transition-state theory on r2SCAN+rVV10 run on bare (110) face of tungsten, tetrakis(dimethylamido)hafnium adsorbed on a full inhibitor layer of 1,3-dimethylimidazol-2-ylidene (bound by IMe → C5H7N2* + ½ H2; 3.4 per nm²), 1.48 nm² cell (remark: not checked against measurements; with estimated vibrations) finished: Arrhenius Ea for molecular desorption at 250 °C = 0.64 eV, base-10 logarithm of the Arrhenius A factor for non-dissociative desorption in s⁻¹ at 250 °C = 19.1, 150 °C rate constant for desorption as the intact molecule, as log10(k/s⁻¹) = 11.5, 250 °C rate constant for desorption as the intact molecule, as log10(k/s⁻¹) = 13.0
transition-state theory on rev-vdW-DF2//r2SCAN+rVV10 run on bare (111) face of copper, RuO4 adsorbed on a full inhibitor layer of hexanethiol (bound by HexSH → C6H13S* + ½ H2; 6.1 per nm²), less one molecule per cell,, 1.48 nm² cell (remark: not checked against measurements; with estimated vibrations) finished: Arrhenius Ea for molecular desorption at 250 °C = 2.32 eV, 150 °C rate constant for desorption as the intact molecule, as log10(k/s⁻¹) = -10.6, 250 °C rate constant for desorption as the intact molecule, as log10(k/s⁻¹) = -5.3, 350 °C rate constant for desorption as the intact molecule, as log10(k/s⁻¹) = -1.7
transition-state theory on rev-vdW-DF2//r2SCAN+rVV10 run on bare (110) face of molybdenum, MoO2Cl2 adsorbed on a full inhibitor layer of bis(dimethylamino)dimethylsilane (bound by SiMe2(NMe2)2 → SiC6H17N2* + ½ H2; 2.0 per nm²), 1.54 nm² cell (remark: not checked against measurements; the adsorbed precursor is ionized, so this holds only at about one per cell; with estimated vibrations) finished: Arrhenius Ea for molecular desorption at 400 °C = 1.01 eV, 250 °C rate constant for desorption as the intact molecule, as log10(k/s⁻¹) = 6.6, 400 °C rate constant for desorption as the intact molecule, as log10(k/s⁻¹) = 8.8, 550 °C rate constant for desorption as the intact molecule, as log10(k/s⁻¹) = 10.2
transition-state theory on rev-vdW-DF2//r2SCAN+rVV10 run on amorphous SiO2 surface bearing 4.1 OH groups per nm², trichloro(cyclopentadienyl)hafnium adsorbed on a full inhibitor layer of bis(dimethylamino)dimethylsilane (bound by SiMe2(NMe2)2 + H* → SiC4H12N* + C2H7N; 2.1 per nm²), 1.45 nm² cell (remark: not checked against measurements; one patch of a glass that a learned potential made; the slab has a lower form; with estimated vibrations) finished: Arrhenius Ea for molecular desorption at 250 °C = 0.60 eV, 150 °C rate constant for desorption as the intact molecule, as log10(k/s⁻¹) = 10.6, 250 °C rate constant for desorption as the intact molecule, as log10(k/s⁻¹) = 12.0, 350 °C rate constant for desorption as the intact molecule, as log10(k/s⁻¹) = 12.9
transition-state theory on r2SCAN+rVV10 run on amorphous HfO2 surface bearing 6.7 OH groups per nm², tetrakis(dimethylamido)hafnium adsorbed on a full inhibitor layer of bis(dimethylamino)dimethylsilane (bound by SiMe2(NMe2)2 + H* → SiC4H12N* + C2H7N; 1.7 per nm²), less one molecule per cell,, 1.19 nm² cell (remark: not checked against measurements; one patch of a glass that a learned potential made; with estimated vibrations) finished: Arrhenius Ea for molecular desorption at 250 °C = 1.34 eV, base-10 logarithm of the Arrhenius A factor for non-dissociative desorption in s⁻¹ at 250 °C = 19.1, 150 °C rate constant for desorption as the intact molecule, as log10(k/s⁻¹) = 3.1, 250 °C rate constant for desorption as the intact molecule, as log10(k/s⁻¹) = 6.2, 350 °C rate constant for desorption as the intact molecule, as log10(k/s⁻¹) = 8.2
transition-state theory on ωB97M-V//r2SCAN+rVV10 run on hydroxylated m-ZrO2(-111) surface (4.5 bridging OH/nm²), bis(ethylcyclopentadienyl)ruthenium adsorbed on a full inhibitor layer of trimethoxy(propyl)silane (bound by Si(nPr)(OMe)3 + H* → SiC5H13O2* + CH4O; 2.3 per nm²), 1.33 nm² cell (remark: not checked against measurements; with estimated vibrations) finished: Arrhenius Ea for molecular desorption at 250 °C = 0.66 eV, 150 °C rate constant for desorption as the intact molecule, as log10(k/s⁻¹) = 10.3, 250 °C rate constant for desorption as the intact molecule, as log10(k/s⁻¹) = 11.9, 350 °C rate constant for desorption as the intact molecule, as log10(k/s⁻¹) = 12.9
transition-state theory on ωB97M-V//r2SCAN+rVV10 run on amorphous Al2O3 with 7.2 OH per nm², Mo(CO)6 adsorbed on a full inhibitor layer of (dimethylamino)dimethyl(octyl)silane (bound by SiMe2(nOct)(NMe2) + H* → SiC10H23* + C2H7N; 2.7 per nm²), 1.11 nm² cell (remark: not checked against measurements; one patch of a glass that a learned potential made; the slab has a lower form; with estimated vibrations) finished: Arrhenius Ea for molecular desorption at 250 °C = 0.66 eV, 150 °C rate constant for desorption as the intact molecule, as log10(k/s⁻¹) = 8.6, 250 °C rate constant for desorption as the intact molecule, as log10(k/s⁻¹) = 10.1, 350 °C rate constant for desorption as the intact molecule, as log10(k/s⁻¹) = 11.1
transition-state theory on HSE06-D3(BJ)//r2SCAN+rVV10 run on amorphous Si3N4 with 4.3 NH2 and 4.3 NH per nm², HfCl4 adsorbed on a full inhibitor layer of HCOOH (bound by HCOOH + NH2* → CHO2* + NH3; 4.3 per nm²), less one molecule per cell,, 1.16 nm² cell (remark: not checked against measurements; one patch of a glass that a learned potential made; the slab has a lower form; with estimated vibrations) finished: Arrhenius Ea for molecular desorption at 250 °C = 1.57 eV, 150 °C rate constant for desorption as the intact molecule, as log10(k/s⁻¹) = -0.9, 250 °C rate constant for desorption as the intact molecule, as log10(k/s⁻¹) = 2.7, 350 °C rate constant for desorption as the intact molecule, as log10(k/s⁻¹) = 5.2
transition-state theory on rev-vdW-DF2//r2SCAN+rVV10 run on TiN(111), with a full layer of O in the places of the next N, and H on one O in three, bis(cyclopentadienyl)dihydridomolybdenum adsorbed, 0.93 nm² cell (remark: not checked against measurements) finished: Arrhenius Ea for molecular desorption at 250 °C = 0.85 eV, 150 °C rate constant for desorption as the intact molecule, as log10(k/s⁻¹) = 7.4, 250 °C rate constant for desorption as the intact molecule, as log10(k/s⁻¹) = 9.3, 350 °C rate constant for desorption as the intact molecule, as log10(k/s⁻¹) = 10.6, 450 °C rate constant for desorption as the intact molecule, as log10(k/s⁻¹) = 11.5
transition-state theory on rev-vdW-DF2//r2SCAN+rVV10 run on bare (0001) face of ruthenium, tetrakis(dimethylamido)hafnium adsorbed on a full inhibitor layer of butylamine (bound by BuNH2 → C4H10N* + ½ H2; 2.5 per nm²), 1.57 nm² cell (remark: not checked against measurements; with estimated vibrations) finished: Arrhenius Ea for molecular desorption at 250 °C = 0.72 eV, 150 °C rate constant for desorption as the intact molecule, as log10(k/s⁻¹) = 10.5, 250 °C rate constant for desorption as the intact molecule, as log10(k/s⁻¹) = 12.2
transition-state theory on HSE06-D3(BJ)//r2SCAN+rVV10 run on wurtzite-type CoO(0001) surface with a bridging OH coverage of 5.7 nm⁻² (model of the native oxide of Co), bis(ethylcyclopentadienyl)ruthenium adsorbed on a full inhibitor layer of aniline (bound by aniline + OH* → C6H6N* + H2O; 3.6 per nm²), less one molecule per cell,, 1.40 nm² cell (remark: not checked against measurements; the reference layer relaxed to a lower form; with estimated vibrations) finished: Arrhenius Ea for molecular desorption at 250 °C = 1.00 eV, 150 °C rate constant for desorption as the intact molecule, as log10(k/s⁻¹) = 6.3, 250 °C rate constant for desorption as the intact molecule, as log10(k/s⁻¹) = 8.6, 350 °C rate constant for desorption as the intact molecule, as log10(k/s⁻¹) = 10.2
transition-state theory on optB88-vdW//r2SCAN+rVV10 run on amorphous Ta2O5 surface bearing 4.7 OH groups per nm², H2O adsorbed on a full inhibitor layer of acetylacetone (enol) (bound by Hacac + OH* → C5H7O2* + H2O; 3.1 per nm²), 1.27 nm² cell (remark: r2SCAN+rVV10 missed its lab check on layers' densities and losses; one patch of a glass that a learned potential made; the slab has a lower form) finished: Arrhenius Ea for molecular desorption at 250 °C = 0.44 eV, 150 °C rate constant for desorption as the intact molecule, as log10(k/s⁻¹) = 10.1, 250 °C rate constant for desorption as the intact molecule, as log10(k/s⁻¹) = 11.1, 350 °C rate constant for desorption as the intact molecule, as log10(k/s⁻¹) = 11.8, 450 °C rate constant for desorption as the intact molecule, as log10(k/s⁻¹) = 12.3